Calculations on Pd on Mg's site in MgO [Fm-3m] (charge +2) with r2SCAN yield a distance of the palladium atom from its nominal lattice position of 0.00 Å.